{"compound": "initially bare TiN(100), then modified (N replaced by 2 O: 11.2 per nm²)", "system": "recoil ejection of Ti from the surface, kick along the outward normal to the Ti atom, which has 5 Ti-O bonds to the surface and lies 0.44 Å below the highest atom, 0.71 nm² cell at 0 K, one trajectory after a recoil of 11.6 eV", "method": "r²SCAN molecular dynamics", "backward pull on the Ti atom 8.05 fs into the trajectory [eV/Å]": 2.71, "backward pull on the Ti atom 16.75 fs into the trajectory [eV/Å]": 3.84, "backward pull on the Ti atom 24.8 fs into the trajectory [eV/Å]": 4.45, "backward pull on the Ti atom 36.21 fs into the trajectory [eV/Å]": 4.15, "backward pull on the Ti atom 50.79 fs into the trajectory [eV/Å]": 2.50, "backward pull on the Ti atom 67.63 fs into the trajectory [eV/Å]": 1.46}